First-principles data

Task: estimate the transition-state theory on optB88-vdW//r²SCAN+rVV10 result for the reaction Ta(NMe2)5 → Ta(NMe2)4* + NMe2* (Ta(NMe2)5 = pentakis(dimethylamido)tantalum) at a full inhibitor layer of (dimethylamino)trimethylsilane (bound by SiMe3(NMe2) → SiC5H14N* + ½ H2; 2.0 per nm²) on bare W(110) (1.48 nm² cell, gas at 10 Pa) (remark: not checked against measurements; a product has no bond to the surface, and might desorb; the inhibitors move aside, over an unknown barrier; with estimated vibrations).
Answer: log10 of the rate constant of the reverse reaction in s⁻¹ at 250 °C -3.5